DFT results

## Ag3 Mg4 Sc1 in Im-3m
PBEsol results
remark: doubtful: the cell and its end members may not have kept one structure
mixing energy relative to MgSc and MgAg in the Pm-3m structure: 116.9 meV per atom